First-principles data

formula & symmetry & system & functional & theoretical smallest direct gap [eV] & experimental value \\
\hline
Cd3In2GaSb3S3 & Cm & - & LC-ωPBE & 4.704 & - \\
rock-salt gallium nitride & - & +1% uniaxial strain along [001] & sX-LDA & 3.490 & unstrained GaN (wurtzite, P63mc): band gap = 3.39 eV (298 K) \\